PET-OMat-S (machine-learned potential) gives CdZn₂SeTe₂ [C222] a B0 of 47 GPa.
GGA-PBEsol gives CuInSeS [Pmm2] (3 + 3 superlattice) a formation energy from the elements of -0.5 eV/atom.
SevenNet-0+D3(BJ) (machine-learned potential) predicts that a sheet of GaTeSiAs (two layers, parallel, Te over Si) has a bilayer binding energy of 0.317 J/m2.
r²SCAN gives FePd₂Ag [P4/mmm] an electronic DOS in a window of about ±0.4 eV centered on the Fermi energy of 0.575 states/eV per atom, a degree of spin polarisation around EF of -58.59 % and a largest on-site spin moment of 3.466 μB.